DFT results

Within LAK on r²SCAN geometries, an O atom (bonded to 1 In and 2 Ga; 3.67 Å from the defect) at an O vacancy (charge 0; the missing O was bonded to 1 Ga and 2 Zn; nearest metals Ga at 1.5 Å, Zn at 1.7 Å, Zn at 1.9 Å, Ga at 2.7 Å and Ga at 2.7 Å) in a-InGaZnO4 model prepared by cooling at 270 K/ps (remark: such values missed their lab check; a learned potential made the glass; includes a lasting rearrangement of the glass) is found to have a ¹⁷O NMR quadrupolar coupling parameter C_Q of 5.43 MHz. An O atom (bonded to 2 In, 1 Ga and 1 Zn at 1.93 to 2.28 Å) in amorphous In-Ga-Zn oxide (In:Ga:Zn = 2:1:1) (defect-free, quenched sample 4) was studied in r2SCAN meta-GGA (remark: such values missed their lab check; a learned potential made the glass), where its ¹⁷O NMR quadrupolar coupling parameter C_Q equals 2.55 MHz and its η_Q equals 0.55.